Calculated properties

We ran r2SCAN meta-GGA on Ge1 H1 Sc1 Sr1 (P-6m2) (remark: doubtful: the gap is so narrow that the bands may be crossed or inverted) and found that its computed direct band gap is 0.557 eV.
We ran WC on a free-standing 2D crystal of cadmium mercury bromide (CdHgBr4) (+3.2% uniaxial strain in its plane, at right angles to a shortest lattice vector) and found that its computed direct band gap is 2.070 eV.
We ran HSE06@PBE on barium lead tin oxide (BaPbSn2O6) (P4/mmm) and found that its computed direct band gap is 3.597 eV.
We ran WC on cobalt indium oxide (Co3InO6) (R3) and found that its computed direct band gap is 0.538 eV.
We ran HSE06@PBE on alpha-CsCl and found that its computed direct band gap is 6.652 eV. Measurements on CsCl (Pm-3m) find a band gap of 8.2 eV.
We ran PBEsol+D3(BJ) on Ge1 N2 O1 Si1 (Cc) and found that its computed direct band gap is 3.860 eV.
We ran HSE06@PBE on Ge1 Sn1 Te2 (C2/m) (remark: doubtful: the step to a band edge, which was taken from another method's bands, may not hold here) and found that its computed direct band gap is 0.490 eV.
We ran HSE06@PBE on lead zirconium tin oxide (Pb2ZrSnO6) (Cm) (+2.4% biaxial strain in the (001) plane, other dimensions held) and found that its computed direct band gap is 3.593 eV.
When hafnium zirconium oxide (HfZrO4) (P-4m2) (+2.4% biaxial strain in the (001) plane, other dimensions held) is calculated with DFT-LDA, the computed direct band gap is 3.871 eV.
We ran HSE06@PBE on Mo4 S1 Se7 (Pm) (-0.75% biaxial strain in the (001) plane) and found that its computed direct band gap is 1.487 eV.
We ran PBE+D3(BJ) on a sheet of Ga4Se3S and found that its computed direct band gap is 2.123 eV.
We ran DFT-LDA on cesium bismuth tantalum chloride (Cs4BiTaCl12) (P-3m1) and found that its computed direct band gap is 1.385 eV.
We ran HSEsol on a free-standing 2D crystal of Bi1 Sb1 Sn1 Te4 and found that its computed direct band gap is 1.040 eV.
We ran WC on magnesium hafnium oxide (Mg3Hf2O7) (Cmc2_1) and found that its computed direct band gap is 4.494 eV.
When Ga2PAs (P-4m2) is calculated with HSE06 hybrid DFT, the computed direct band gap is 1.720 eV. In experiments on GaP0.5As0.5 (alloy, F-43m), the smallest direct gap is 2.04 eV (polycrystal, 1e+17 carriers per cm³, 300 K, electroreflectance).
When potassium tantalum niobium oxide (K2TaNbO6) (Fm-3m) is calculated with MS2, the computed direct band gap is 1.986 eV.